When zinc arsenate [P2$_1$/c] is calculated with DFT-r2SCAN (remark: without LO-TO splitting), the highest Γ-point phonon frequency is 902 cm⁻¹.

We ran DFT-r2SCAN on rhombohedral yttrium oxyfluoride and found that its temperature coefficient of the valence band edge at 300 K (fixed lattice) is 0.40 meV/K, its VBM ZPR (fixed lattice) is 361 meV and its VB edge energy shift ΔE$_v$ at 300 K excluding lattice expansion is 421 meV.

We ran DFT-r2SCAN on Na$_6$O$_9$S$_2$ [Fm$\bar{3}$m] and found that its electron Fröhlich coupling constant is 2.91, its electron polaron binding energy is 157 meV, its electron polaron mass is 0.92 m₀, its α$_h$ is 33.2 and its average longitudinal optical (LO) phonon energy is 52 meV.

We ran HSE06 + SOC on conduction electrons in P$_2$Te$_2$O$_9$ [Cc] (remark: The electrons are so heavy that they may hop rather than move in bands, which the calculation assumes) and found that its thermoelectric power at 600 K and a carrier density of 1e+18 cm⁻³ is -756 μV K⁻¹, its thermoelectric power at 600 K and a carrier density of 1e+19 cm⁻³ is -558 μV K⁻¹, its thermoelectric power at 600 K and a carrier density of 1e+20 cm⁻³ is -360 μV K⁻¹ and its thermoelectric power at 600 K and a carrier density of 1e+21 cm⁻³ is -164 μV K⁻¹.

When hole carriers in ZrP$_2$O$_6$F$_2$ [P$\bar{3}$m1] is calculated with r2SCAN + SOC, the thermoelectric power at 900 K and a carrier density of 1e+18 cm⁻³ is 752 μV K⁻¹, the thermoelectric power at 900 K and a carrier density of 1e+19 cm⁻³ is 554 μV K⁻¹, the thermoelectric power at 900 K and a carrier density of 1e+20 cm⁻³ is 356 μV K⁻¹ and the thermoelectric power at 900 K and a carrier density of 1e+21 cm⁻³ is 160 μV K⁻¹.

We ran r2SCAN+U on the magnesium nickel oxide MgNi$_4$O$_8$ [R$\bar{3}$m] (at 300 K) and found that its lattice thermal conductivity (κ$_l$) along [100] is 39 W/mK, its κ$_L$,b is 39 W/mK and its κ$_L$ along c is 16 W/mK.

When conduction electrons in monoclinic indium tantalate is calculated with HSE06 + SOC, the thermoelectric power at 600 K and a carrier density of 1e+18 cm⁻³ is -671 μV K⁻¹, the thermoelectric power at 600 K and a carrier density of 1e+19 cm⁻³ is -473 μV K⁻¹, the thermoelectric power at 600 K and a carrier density of 1e+20 cm⁻³ is -280 μV K⁻¹ and the thermoelectric power at 600 K and a carrier density of 1e+21 cm⁻³ is -128 μV K⁻¹.

We ran r2SCAN+U and HSE06 on LuCrO3 [Pnma] and found that its strongest infrared line wavenumber is 487 cm⁻¹, its I$_{IR}$ of the strongest band is 596 km/mol, its sum of IR intensities is 4239 km/mol and its highest infrared-active longitudinal optical mode frequency is 735 cm⁻¹.

We ran DFT-r2SCAN on InAgSiS$_4$ [I$\bar{4}$] and found that its highest infrared-active longitudinal optical mode frequency is 552 cm⁻¹.

When ordered Ga$_{0.875}$Al$_{0.125}$Sb [F$\bar{4}$3m] is calculated with r2SCAN+rVV10, the gravimetric heat capacity (T = 300 K) is 0.255 kJ/(kg K).

We ran r2SCAN + SOC on Ga$_3$AgAs$_2$Se$_2$ [P$\bar{4}$m2] (remark: The undoped crystal's own electrons and holes change the coefficient by 10 μV/K or more up to 10¹⁸ per cm³ at 600 K and up to 10¹⁹ at 900 K, and the second set's often at heavier doping and lower temperature too. Those values, of which some even have their sign reversed, hang on the gap, and on giving electrons and holes the same relaxation time. r2SCAN usually makes a gap too narrow. HSE06 gives these bands a gap of 0.87 eV) and found that its intrinsic charge-carrier density (n$_i$, 300 K) is 1.2e+15 per cm³, its intrinsic charge-carrier density (n$_i$, 600 K) is 2.3e+17 per cm³ and its intrinsic charge-carrier density (n$_i$, 900 K) is 1.8e+18 per cm³.

We ran HSE06 + SOC on conduction electrons in zinc orthostannate [P4$_1$22] and found that its thermoelectric power at 300 K and a carrier density of 1e+18 cm⁻³ is -321 μV K⁻¹, its thermoelectric power at 300 K and a carrier density of 1e+19 cm⁻³ is -142 μV K⁻¹ and its thermoelectric power at 300 K and a carrier density of 1e+20 cm⁻³ is -38 μV K⁻¹.

When the magnesium tungsten nitride Mg$_3$WN$_3$ [Cmcm] is calculated with DFT-r2SCAN (remark: may be too low, without LO-TO splitting), the ω$_{max}$ is 812 cm⁻¹.

When bismuth tantalate [Pnc2] is calculated with DFT-r2SCAN, the C11 is 184 GPa, the C12 is 118 GPa, the C13 is 47.3 GPa, the C22 is 205 GPa, the C23 is 91.2 GPa and the C33 is 143 GPa.

When GaSiO$_3$ [P$\bar{3}$1m] is calculated with DFT-r2SCAN, the static dielectric constant is 8.

When V$_6$O$_5$F$_{19}$ [Cm] is calculated with r2SCAN+U+rVV10 and HSE06, the C11 is 73.9 GPa, the C12 is 13.4 GPa, the C13 is 28.4 GPa, the C22 is 30.3 GPa, the C23 is 16.1 GPa and the C33 is 94.8 GPa.